Computed values

Q: What does transition-state theory on r2SCAN+rVV10 give for the reaction [C4H9S]* + HfCp2Me2 → Me* + [C4H9S]Hf(C5H5)2Me (HfCp2Me2 = bis(cyclopentadienyl)dimethylhafnium) at a full inhibitor layer of butanethiol (bound by BuSH → C4H9S* + ½ H2; 5.7 per nm²), less one molecule per cell, on bare Ru(0001) (1.57 nm² cell, gas at 10 Pa) (remark: not checked against measurements; a higher saddle may lie on the way; from a constrained structure, not a true saddle; with estimated vibrations)?
A: The log₁₀ of the Arrhenius prefactor for the surface reaction starting from the adsorbed state, in s⁻¹, at 250 °C is 10.6 and the log10(k/s⁻¹) from the adsorbed state at 250 °C is -15.5.

Q: What does transition-state theory on rev-vdW-DF2//r2SCAN+rVV10 give for the reaction [C6H5N]H* + Mo(NtBu)2(NMe2)2 → [C6H5N]Mo(NtBu)2(NMe2)* + HNMe2 (Mo(NtBu)2(NMe2)2 = bis(tert-butylimido)bis(dimethylamido)molybdenum) at a full inhibitor layer of aniline (bound by aniline → C6H6N* + ½ H2; 2.7 per nm²) on bare W(110) (1.48 nm² cell, gas at 10 Pa) (remark: not checked against measurements; with estimated vibrations)?
A: The E_A (Arrhenius) for volatile product desorption at 250 °C is 0.58 eV and the log10 of the rate coefficient for desorption of the gaseous product in s⁻¹ at 250 °C is 11.3.

Q: What does rev-vdW-DF2//r2SCAN+rVV10 give for bis(ethylcyclopentadienyl)ruthenium adsorbed on a full inhibitor layer of aniline (bound by aniline → C6H6N* + H*; 1.4 per nm²) on dried a-SiO₂ with strained, exposed Si sites and 1.4 free OH/nm² (simulation cell cross-section 1.45 nm²) (remark: not checked against measurements; one patch of a glass that a learned potential made; the slab has a lower form)?
A: The molecular adsorption energy, E(surface + molecule) − E(surface) − E(molecule) is -0.85 eV.

Q: What does transition-state theory on rev-vdW-DF2//r2SCAN+rVV10 give for the reaction O-[C4H12NSi]* + Hf(OiPr)4 → O-Hf(OiPr)3* + [C4H12NSi]OiPr (Hf(OiPr)4 = tetraisopropoxohafnium) at a full inhibitor layer of bis(dimethylamino)dimethylsilane (bound by SiMe2(NMe2)2 + H* → SiC4H12N* + C2H7N; 1.7 per nm²), less one molecule per cell, on a-HfO₂ (6.7 OH/nm²) (in-plane cell area 1.19 nm², pressure of the gas 10 Pa) (remark: not checked against measurements; crowded by its periodic images; one patch of a glass that a learned potential made; with estimated vibrations)?
A: The common logarithm of the net per-site reaction rate in s⁻¹ at 150 °C, competition from other reactions ignored is -7.1, the common logarithm of the net per-site reaction rate in s⁻¹ at 250 °C, competition from other reactions ignored is -7.0 and the common logarithm of the net per-site reaction rate in s⁻¹ at 350 °C, competition from other reactions ignored is -7.0.